Simulation summary

* dried a-SiO₂ with strained, exposed Si sites and 1.4 free OH/nm², reaction O-H* + RuCp2 → O-Ru(C5H5)* + CpH (RuCp2 = bis(cyclopentadienyl)ruthenium), 1.45 nm² slab cell, gas phase at 10 Pa: transition-state theory on r2SCAN+rVV10 (remark: not checked against measurements; one patch of a glass that a learned potential made; the slab has a lower form) Arrhenius activation energy of desorption of the gaseous product (250 °C) 1.54 eV, log10 of the prefactor of desorption of the gaseous product in s⁻¹ (250 °C) 18.5, log10 of the rate constant of desorption of the gaseous product in s⁻¹ (250 °C) 3.6
* amorphous HfO₂ film surface with an areal OH density of 6.7/nm², reaction SiH3(nBu) → SiH2(nBu)* + H* (with one of the surface's OH pulled off it and onto the Si in the product's settled form, so that the unit has no bond to the surface; SiH3(nBu) = butylsilane), surface cell area 1.19 nm²: r2SCAN+rVV10 (remark: one patch of a glass that a learned potential made) Bader charge of the reacting Hf atom at the transition state 2.66 e, Bader charge of the reacting O atom at the transition state -1.48 e, Bader charge of the reacting Si atom at the transition state 2.92 e, Bader charge of the reacting H atom at the transition state -0.59 e
* clean TiN(100), reaction Mo(MeCp)(CO)2(NO) → O* + C8H7MoNO2* (Mo(MeCp)(CO)2(NO) = dicarbonyl(methylcyclopentadienyl)(nitrosyl)molybdenum) at a full inhibitor layer of aniline (bound by aniline → C6H6N* + ½ H2; 4.5 per nm²), less one molecule per cell,, surface cell area 1.78 nm²: optB88-vdW//r2SCAN+rVV10 (remark: not checked against measurements; other bonds change too) reaction energy (from the separated reactants to the adsorbed products) -3.18 eV